DFT results

tetragonal In4AlPAs4 in I-4m2
functional: HSE06
average electron effective mass: 0.06 m_0

monoclinic Mg2CdTeSe2 in Cc
functional: LDA
average electron effective mass: 0.15 m_0